Task: estimate the HSE06 result for a (100)-oriented film of CuIr2Nb (thickness ≈ 8 Å, indexed as {110} in the underlying tetragonal cell, Zn substituted for the outermost Cu).
Answer: density of states within about 0.2 eV of the Fermi energy 0.673 states/eV per atom

Task: estimate the B3LYP result for Co replacing Al (CoAl) (next to 3 C) in Al6C3N2 (space group R-3m) (substitution level 1/18).
Answer: calculated E_gap (HOMO-LUMO) 0.000 eV and largest single-site spin moment (m_max) 1.532 Bohr magnetons

Q: What does MEAM (force field) give for the (10-10) surface of CoPt5 (space group P-62m) (16.4 Å film)?
A: The surface energy per unit area is 2.32 J m-2.

Task: estimate the r²SCAN+D3(BJ) result for R-niobium pentoxide(010) (t_film = 5.7 Å).
Answer: electron affinity (EA) 3.63 eV
When Nb2O5 (phase not stated) is measured, the electron affinity is 4.25 eV.

Q: What does PET-OMat-S (machine-learned potential) give for Pt6Fe4WMo (space group I4/mmm)?
A: The compression modulus is 210 GPa.

Q: What does HSE06 give for the (010) surface of Sn6SSe5 (space group C2/m) (12.6 Å film) (remark: doubtful: it includes the strain energy of another functional's geometry)?
A: The surface energy per unit area is 0.12 J m-2.

Task: estimate the r²SCAN result for the (110) surface of Ti5Te4 (space group I4/m) (21.4 Å film).
Answer: density of states within about 0.2 eV of the Fermi energy 0.732 states/eV per atom

Task: estimate the LDA result for Cl replacing Te (ClTe) in IrSc6Te2 (space group P31m) (substitution level 1/12) (remark: doubtful: it includes the strain energy of another functional's geometry).
Answer: substitution energy 0.40 eV